At the DFT-r2SCAN level, monoclinic HfO2(1 1 -1) (P2_1/c) shows an adsorption energy of whole H2 in r2SCAN of -0.15 eV.